Computed values

Compound  Case  Method  Remark  Lower limit of the base-10 logarithm of the rate of uptake on oxidised W relative to that on SiO₂ at 250 °C  Lower limit of the base-10 logarithm of the rate of uptake on oxidised W relative to that on SiO₂ at 400 °C  Lower limit of the base-10 logarithm of the rate of uptake on oxidised W relative to that on SiO₂ at 550 °C  Upper limit of log10 of the uptake rate on oxidised W over that on SiO₂ at 250 °C  Upper limit of log10 of the uptake rate on oxidised W over that on SiO₂ at 400 °C  Upper limit of log10 of the uptake rate on oxidised W over that on SiO₂ at 550 °C
amorphous WO₃ (a proxy for native W oxide) versus amorphous SiO₂ at OH surface densities of 4.1 and 4.1 nm⁻² respectively  initial uptake of MoCl5 with no inhibitor, gas-phase precursor at a pressure of 10 Pa  transition-state theory on HSE06-D3(BJ)//r2SCAN+rVV10 (no better than guessing on published processes)  r2SCAN+rVV10 missed its lab check on sticking probabilities; first steps on ideal surfaces, not a film's selectivity; one patch of a glass that a learned potential made; the limits are for a further step that takes 1 s or no time; the slab has a lower form; this approach missed its lab check on selectivity; uptake on SiO2 may be too low; uptake on oxidised W may be too low  -2.7  -2.0  -1.6  0.3  1.1  1.6